one-shot HSE06 on r²SCAN+rVV10 orbitals and geometries predicts that a free-standing (111) film of 5 cation layers cut from monoclinic (P21/c) ZrO2 (with 5 H2O taken up on each face per 49 Å² cell) (remark: not checked against measurements; some molecules are loosely bound and turn easily; sensitive to the arrangement of H; the k-mesh can miss a band edge) has a mean ionization potential (IP) of the top and bottom surfaces of 6.25 eV, an electron affinity E_vac − E_C (avg. of both sides) of 0.78 eV and a theoretical E_gap (counting any surface states) of 5.48 eV. one-shot HSE06 on r²SCAN+rVV10 orbitals and geometries gives a free-standing rock-salt (Fm-3m) MgO(110) slab with 10 cation layers (double-sided adsorption, 2 NH₃ per side per (2×2) cell of 50 Å²) (remark: not checked against measurements; sensitive to the arrangement of H; the k-mesh can miss a band edge) a mean ionization potential (IP) of the top and bottom surfaces of 6.22 eV, an electron affinity E_vac − E_C (avg. of both sides) of 1.37 eV and a theoretical E_gap (counting any surface states) of 4.86 eV. r²SCAN+rVV10 gives an m-Hf₀.₅Zr₀.₅O₂ (100) slab in vacuum (P21/c, 6 cation layers) (ordering: alternating Hf/Zr planes, biaxial strain: +3%, adsorbates: none) (remark: the same calculation in HSE06 missed its lab check; the k-mesh can miss a band edge) a bulk-referenced ionization potential (average of the two surfaces) of 7.82 eV. HSE06 on r²SCAN+rVV10 geometries predicts that a substrate-free HfO₂ film 6 cation layers thick, cut parallel to the (110) plane of the tetragonal P42/nmc crystal (both surfaces with 1 × (2 Cl in place of one O) per 26 Å² cell each, indexed to a 3.6 Å × 3.6 Å × 5.2 Å cell) (remark: not checked against measurements; the film left that phase as it relaxed, and what it became depends on the search; the k-mesh can miss a band edge) has a mean ionization potential (IP) of the top and bottom surfaces of 8.93 eV, an electron affinity E_vac − E_C (avg. of both sides) of 4.49 eV and a theoretical E_gap (counting any surface states) of 4.44 eV. r²SCAN+rVV10 predicts that a freestanding corundum-type Al₂O₃ (α phase, R-3c) nanosheet with (11-20) faces and a thickness of 5 cation layers (orientation given in the axes of a 4.8 × 4.8 × 13.0 Å cell, both faces clean) (remark: the same calculation in HSE06 missed its lab check; the k-mesh can miss a band edge) has a bulk-referenced ionization potential (average of the two surfaces) of 8.84 eV. r²SCAN+rVV10 gives a freestanding corundum-type Ga₂O₃ (α phase, R-3c) nanosheet with (11-20) faces and a thickness of 6 cation layers (hkl in the 5.0 × 5.0 × 13.4 Å cell setting, 4 H₂O/39 Å² adsorbed on each face) (remark: not checked against measurements; some molecules are loosely bound and turn easily; sensitive to the arrangement of H; the k-mesh can miss a band edge) an ionisation energy I measured to the upper of the slab's two vacuum levels of 7.28 eV, an IE (lower-E_vac face) of 7.25 eV, a depth of the conduction band minimum below the higher of the two surface vacuum levels of 3.52 eV, an electron affinity (E_vac − E_C), lower-E_vac surface of 3.49 eV and a theoretical E_gap (counting any surface states) of 3.76 eV. r²SCAN+rVV10 predicts that a free-standing (001) film of 6 cation layers cut from monoclinic (P21/c) HfO2 (2×1 cell, bare, doped with 1 Al for Hf and 1 interstitial H per 53 Å² cell, dopants in the second cation layer) (remark: not checked against measurements; the k-mesh can miss a band edge) has an ionisation potential of the dopant-side surface of 7.15 eV, an ionization potential on the side away from the dopants of 7.40 eV, a surface electron affinity on the side of the slab closer to the dopants of 2.96 eV, an electron affinity (EA) at the face farther from the dopants of 3.22 eV and a theoretical E_gap (counting any surface states) of 4.19 eV. one-shot HSE06 on r²SCAN+rVV10 orbitals and geometries predicts that the 6-cation-layer rutile (P42/mnm) SnO₂(101) slab in vacuum (both in-plane lattice parameters strained by +2%, bare faces) (remark: not checked against measurements; the k-mesh can miss a band edge) has a mean ionization potential (IP) of the top and bottom surfaces of 8.29 eV.